First-principles data

Compound  Space group  Case  Functional  Result
layered perovskite Sr₂MoO₄  I4/mmm, #139  -  r²SCAN  shear elastic modulus 76 GPa; modulus of elasticity 193 GPa
O30 Pd1 Zn28  P31m, #157  -  r²SCAN  K_0 145 GPa
TiPd2  I4/mmm  -  r²SCAN  total magnetic moment per atom 0.0 Bohr magnetons per atom
Cu3 Ge1 S4  I4̄2m, #121  -  r²SCAN  K_0 87 GPa
B4 Nb3 Pt1 Ru1  Pmmn, #59  (112) face  PBEsol  WF 4.6 eV
Os1 V4  I4/m, #87  -  r²SCAN  total magnetic moment per atom 0.0 Bohr magnetons per atom
Cd2 N4 Si1 Zr1  Pc, #7  -  r²SCAN  formation energy -0.8 eV/atom
C2 La1 Ta1  Pnma, #62  (001) face  r²SCAN  γ_surf 1.2 J/m^2
D019 WIr3  P63/mmc  (10-13) surface  r²SCAN  γ_surf 3.2 J/m^2
CeTi7O16  Cm  -  r²SCAN  high-frequency dielectric constant 5.84; frequency of the lowest Γ-point optical mode 51 1/cm; highest Γ-point phonon frequency including LO–TO splitting 1030 1/cm
Bi1 Se1 U2  R3̄m, #166  -  r²SCAN  shear elastic modulus 32 GPa; modulus of elasticity 82 GPa
Li3LaAs2  R-3m  -  r²SCAN  ρ 4.32 g/cc; decomposition energy ΔE_d (compound minus competing phases) 166 meV/atom; cohesion energy 3.41 eV/atom
Ir2 Mo3 O12  Ia3̄d, #230  -  r2SCAN+U  total magnetic moment per atom 0.0 Bohr magnetons per atom
N1 O2 Ta1 Ti2  Amm2, #38  (010) face  r²SCAN  γ_surf 2.0 J/m^2
B13 C1 Mn1  Ima2, #46  -  r²SCAN  maximum local moment m_max 3.82 μB; spontaneous magnetization 0.00 T; energy gain of the FM state over the most stable alternative spin configuration -52 meV per magnetic atom
Ag18 Ba3 K2  R3̄m, #166  -  r2SCAN+rVV10  total magnetic moment per atom 0.0 Bohr magnetons per atom
Li47 Mo1 N1 O23  Pm, #6  -  HSE06  theoretical VBM–CBM gap 3.0 eV
TiNb3S6  Pmma  -  r2SCAN+rVV10  theoretical VBM–CBM gap 0.0 eV
Ge1 Sb1 Te3  R3̄, #148  -  r2SCAN+rVV10  ρ 5.86 g/cc; decomposition energy ΔE_d (compound minus competing phases) -15 meV/atom; cohesion energy 2.98 eV/atom
Ir2 O6 Pb1  P3̄1m, #162  -  r²SCAN  ρ 9.38 g/cc; decomposition energy ΔE_d (compound minus competing phases) 73 meV/atom; cohesion energy 4.71 eV/atom; D(E_F) 0.35 per eV per atom
CsSc21As18Te6  P-31m  -  r2SCAN+rVV10  ρ 4.74 g/cc; decomposition energy ΔE_d (compound minus competing phases) 35 meV/atom; cohesion energy 4.99 eV/atom; D(E_F) 0.17 per eV per atom
SrBi2O6  P-31m  start: r²SCAN  G0W0 from r2SCAN  minimum direct G0W0 band gap (r2SCAN starting point) 3.51 eV; E_g,dir − E_g (G0W0 on r2SCAN) 0.20 eV
Be1 Si1 Sr1  P6₃/mmc, #194  compare: mixture  LDA against the same mixture relaxed again  LDA energy relative to the mixture of competing phases 70 meV/atom
Be3 Se4 Zn1  I4̄2m, #121  -  r2SCAN+rVV10, without spin-orbit coupling, averaged at 300 K, over all directions  avg. m_h* 0.58 m₀